Computed values

| Formula | Symmetry | Case | Functional | Remark | Most positive thermodynamically stable charge state [e] | Lowest charge state that is stable [e] |
|---|---|---|---|---|---|---|
| rhombohedral MoS<sub>2</sub> | - | Zn interstitial | HSE06 | a further charge may be stable; a lower state may be missing; this method missed its lab check | 2 | 0.00 |
| Pb<sub>2</sub>ZrTiO<sub>6</sub> | R3m | Al replacing Ti | DD-RSH-CAM | a lower state may be missing; a further charge may be stable; this method missed its lab check | 1 | -1 |